## Fe$_4$PtNi (#65)
WC results
net moment: 1.8 μB/atom

## Fe3N2 (I4/mmm), spins alternating (110) planes
MS-B86bl results
net moment: 0.0 μB/atom